DFT results

Formula & Space group & Functional & Mean Si NN distance [Å] & Mean Ge NN distance [Å] \\
\hline
Si5GeC4 & Cm & DFT (PBE) & 1.999 & 2.022 \\